When hexagonal CuNi(11-20) (P-6m2) (t_film = 3.7 Å) is calculated with PBEsol, the work function Φ is 4.65 eV.

We ran PBE on orthorhombic WHfO4(010) (Cmmm) (t_film = 13.9 Å) and found that its work function Φ is 3.51 eV.